Formula & Symmetry & Functional & Result \\
\hline
ZrNbO4F & P2221 & r2SCAN & magnitude of C$_Q$(Nb) 56.5 MHz; highest nuclear quadrupole resonance frequency of niobium 9.37 MHz; electric field gradient V$_{zz}$ at F 7.25 ×10²¹ V/m²; (V$_{xx}$ − V$_{yy}$)/V$_{zz}$ at the F site 0.15 \\
La2MgNi4Ga3 & P-4m2 & r2SCAN & magnitude of C$_Q$(Mg) 1.84 MHz; highest nuclear quadrupole resonance frequency of magnesium 0.552 MHz \\
Zr-Ni-Ir compound ZrNiIr$_2$ & P4/mmm & r2SCAN & magnitude of C$_Q$(Ni) 6.13 MHz; highest nuclear quadrupole resonance frequency of nickel 3.07 MHz \\
Ba3Ru2TaO9 & P63/mmc & r2SCAN & magnitude of C$_Q$(Ta) 289 MHz; highest nuclear quadrupole resonance frequency of tantalum 62.0 MHz \\
AuLaAsF & P4/nmm & r2SCAN & magnitude of C$_Q$(As) 98.2 MHz; highest nuclear quadrupole resonance frequency of arsenic 49.1 MHz; electric field gradient V$_{zz}$ at F 0.33 ×10²¹ V/m²; (V$_{xx}$ − V$_{yy}$)/V$_{zz}$ at the F site 0.00 \\
NH$_4$MgBr$_3$ & P6$_3$ & r2SCAN+rVV10 & magnitude of C$_Q$(Mg) 0.897 MHz; highest nuclear quadrupole resonance frequency of magnesium 0.269 MHz; electric field gradient V$_{zz}$ at Br -8.05 ×10²¹ V/m²; (V$_{xx}$ − V$_{yy}$)/V$_{zz}$ at the Br site 0.58; magnitude of C$_Q$(Br) 60.1 MHz; highest nuclear quadrupole resonance frequency of bromine 31.7 MHz \\
Mg-Pd-In compound MgPdIn$_2$ & Cmcm & r2SCAN & magnitude of C$_Q$(Pd) 58.8 MHz; highest nuclear quadrupole resonance frequency of palladium 15.8 MHz; electric field gradient V$_{zz}$ at In -7.88 ×10²¹ V/m²; (V$_{xx}$ − V$_{yy}$)/V$_{zz}$ at the In site 0.25; magnitude of C$_Q$(In) 147 MHz; highest nuclear quadrupole resonance frequency of indium 24.4 MHz \\
cubic Laves phase Cr$_2$Hf & - & r2SCAN & magnitude of C$_Q$(Cr) 5.49 MHz; highest nuclear quadrupole resonance frequency of chromium 3.05 MHz \\
ScZn11Ga & C2/m & r2SCAN & magnitude of C$_Q$(Ga) 6.83 MHz; highest nuclear quadrupole resonance frequency of gallium 3.43 MHz \\
BiIn2GaSe6 & C2/c & r2SCAN+rVV10 & magnitude of C$_Q$(In) 238 MHz; highest nuclear quadrupole resonance frequency of indium 38.7 MHz; electric field gradient V$_{zz}$ at Ga -4.56 ×10²¹ V/m²; (V$_{xx}$ − V$_{yy}$)/V$_{zz}$ at the Ga site 0.75; magnitude of C$_Q$(Ga) 18.9 MHz; highest nuclear quadrupole resonance frequency of gallium 10.3 MHz \\
CsRbCdI$_4$ (cesium rubidium cadmium iodide) & P2$_1$/m & r2SCAN+rVV10 & magnitude of C$_Q$(Rb) 7.09 MHz; highest nuclear quadrupole resonance frequency of rubidium 3.60 MHz; electric field gradient V$_{zz}$ at Cd -1.28 ×10²¹ V/m²; (V$_{xx}$ − V$_{yy}$)/V$_{zz}$ at the Cd site 0.61 \\
KTl$_2$BiCl$_6$ (potassium thallium bismuth chloride) & R3 & r2SCAN+rVV10 & magnitude of C$_Q$(Bi) 9.37 MHz; highest nuclear quadrupole resonance frequency of bismuth 1.56 MHz \\
KHgAs (potassium mercury arsenide) & P6$_3$/mmc & r2SCAN+rVV10 & magnitude of C$_Q$(As) 161 MHz; highest nuclear quadrupole resonance frequency of arsenic 80.7 MHz \\
SrCa2Pd2 & P4/mbm & r2SCAN & magnitude of C$_Q$(Ca) 2.69 MHz; highest nuclear quadrupole resonance frequency of calcium 0.577 MHz; electric field gradient V$_{zz}$ at Pd -7.28 ×10²¹ V/m²; (V$_{xx}$ − V$_{yy}$)/V$_{zz}$ at the Pd site 0.79; magnitude of C$_Q$(Pd) 116 MHz; highest nuclear quadrupole resonance frequency of palladium 31.8 MHz \\
Ti$_3$SbN & C2/m & r2SCAN & magnitude of C$_Q$(N) 0.631 MHz; highest nuclear quadrupole resonance frequency of nitrogen 0.513 MHz \\
SbAsO4 & P21/m & r2SCAN+rVV10 & magnitude of C$_Q$(As) 43.5 MHz; highest nuclear quadrupole resonance frequency of arsenic 22.2 MHz \\
InHg$_3$AsSCl$_4$ & P6$_3$mc & r2SCAN+rVV10 & magnitude of C$_Q$(As) 34.3 MHz; highest nuclear quadrupole resonance frequency of arsenic 17.2 MHz; electric field gradient V$_{zz}$ at S -5.91 ×10²¹ V/m²; (V$_{xx}$ − V$_{yy}$)/V$_{zz}$ at the S site 0.00; magnitude of C$_Q$(S) 9.92 MHz; highest nuclear quadrupole resonance frequency of sulfur 4.96 MHz \\
ScAu8Zn4 & I4/mmm & r2SCAN & magnitude of C$_Q$(Zn) 8.06 MHz; highest nuclear quadrupole resonance frequency of zinc 2.33 MHz \\
Ag$_2$NiVS$_4$ (silver nickel vanadium sulfide) & P$\bar{4}$2m & r2SCAN & magnitude of C$_Q$(S) 6.27 MHz; highest nuclear quadrupole resonance frequency of sulfur 3.47 MHz \\
MnTa$_2$F$_{12}$ (manganese tantalum fluoride) & P$\bar{1}$ & r2SCAN+U+rVV10 & magnitude of C$_Q$(Ta) 437 MHz; highest nuclear quadrupole resonance frequency of tantalum 92.7 MHz \\
LuTi2Ga4 & I4/mmm & r2SCAN & magnitude of C$_Q$(Ti) 15.5 MHz; highest nuclear quadrupole resonance frequency of titanium 3.33 MHz; electric field gradient V$_{zz}$ at Ga -6.90 ×10²¹ V/m²; (V$_{xx}$ − V$_{yy}$)/V$_{zz}$ at the Ga site 0.36; magnitude of C$_Q$(Ga) 28.5 MHz; highest nuclear quadrupole resonance frequency of gallium 14.6 MHz \\
La-Mg-Ru compound La$_2$Mg$_2$Ru & I4/mmm & r2SCAN & magnitude of C$_Q$(Mg) 1.47 MHz; highest nuclear quadrupole resonance frequency of magnesium 0.442 MHz; electric field gradient V$_{zz}$ at Ru 3.91 ×10²¹ V/m²; (V$_{xx}$ − V$_{yy}$)/V$_{zz}$ at the Ru site 0.00; magnitude of C$_Q$(Ru) 43.5 MHz; highest nuclear quadrupole resonance frequency of ruthenium 13.0 MHz \\
Ti-Co-Ga compound TiCo$_3$Ga$_2$ & P4/mmm & r2SCAN & magnitude of C$_Q$(Ga) 9.09 MHz; highest nuclear quadrupole resonance frequency of gallium 4.55 MHz \\
CuNiSbSe3 & P212121 & r2SCAN & magnitude of C$_Q$(Ni) 33.2 MHz; highest nuclear quadrupole resonance frequency of nickel 16.7 MHz; electric field gradient V$_{zz}$ at Sb -17.5 ×10²¹ V/m²; (V$_{xx}$ − V$_{yy}$)/V$_{zz}$ at the Sb site 0.52; magnitude of C$_Q$(Sb) 229 MHz; highest nuclear quadrupole resonance frequency of antimony 65.7 MHz \\